1. Mg2SnSiN4(100) in I-4, 4.7 Å film: PBEsol surface energy σ 1.61 J/m^2
2. SnSi2CGe2(100) in I-4m2, 3.7 Å film: PBEsol surface energy σ 0.64 J/m^2
3. In4AlAs2Sb3(010) in Cm, 6.7 Å film: PBEsol surface energy σ 0.53 J/m^2
4. Hf5NbN6(100) in C2/m, 14.2 Å film: PBE (remark: doubtful: it includes the strain energy of another functional's geometry) surface energy σ 2.79 J/m^2